Computed values

Within HSE, monoclinic AgCuGa₂S₂Te₂ (C2) is found to have a theoretical direct band gap of 1.378 eV and a reciprocal of the direction-averaged inverse hole effective mass of 0.282 m_0. Within r²SCAN, cubic ZrIr₂Zn (Fm3̄m) (on the lattice of ZrCu2Zn) is found to have an average nearest-neighbour interatomic distance of 2.668 Å and an Ir-site bond length averaged over the 8 nearest neighbours of 2.668 Å. Within GGA-PBEsol, orthorhombic HfSeH₂ (Pmn2₁) (-1% uniaxial strain along [100]) is found to have a mean atomic volume of 11.5 Å^3/atom. tetragonal LaTiN₂ (P4/mmm) was studied in r2SCAN+SOC, where its density of electronic states g(E) within roughly 0.2 eV on either side of the Fermi level equals 0.349 states/eV per atom and its ⟨vF⟩ equals 3.383 10⁵ m/s. Within evGW0@PBEsol, trigonal LiHf₂N₃ (P3̄m1) is found to have a theoretical bandgap energy of 2.82 eV. monoclinic K₄CaSnSe₂Te₂ (Pm) was studied in r²SCAN, where its mass per unit volume equals 2.936 g/cm³, its average nearest-neighbour interatomic distance equals 2.955 Å, its length of lattice vector a equals 9.492 Å, its b-axis length equals 4.595 Å, its unit cell dimension c equals 9.652 Å and its cell angle beta (conventional cell) equals 101.9 degrees. Within GGA-PBEsol, BaCa2PAs (P4mm) (on the lattice of BaCa2PSb) is found to have a lowest zone-centre optic mode frequency (negative when imaginary) of 21.44 cm^-1. Within PET-OMAD-S (machine-learned potential), hexagonal ZrCuIn (P6₃/mmc) is found to have a C44 of 38.24 GPa, a Poisson's ratio from the Hill-averaged bulk and shear moduli of 0.364, a polycrystalline P-wave velocity of 4.311 km/s, a speed of sound (shear waves, polycrystal) of 1.994 km/s and a Debye temperature ΘD from the average sound velocity of 255.7 K. tetragonal TiPdAl₅ (P4/mmm) was studied in HSE, where its density of electronic states g(E) within roughly 0.2 eV on either side of the Fermi level equals 0.337 states/eV per atom. Within GAM, Cd2Mg3ZnS6 (Cm) is found to have a reciprocal of the direction-averaged inverse hole effective mass of 0.681 m_0. Within rev-vdW-DF2, cubic PdNiInSn (F4̄3m) is found to have an enthalpy of formation of -0.22 eV per atom. monoclinic Ca₃PbTe₂Br₄ (Pm) was studied in DFT-LDA, where its average electron effective mass equals 0.43 m_0.